{"formula": "CaAlSi", "sg": "I41md", "case": "(100) surface, 4.2 Å film", "xc": "LDA", "VBM depth below vacuum [eV]": 3.3}
{"formula": "AlGa₃Sc₂N₆ (100) surface", "sg": "No. 12", "case": "13.6 Å film", "xc": "GGA-PBEsol", "VBM depth below vacuum [eV]": 4.3}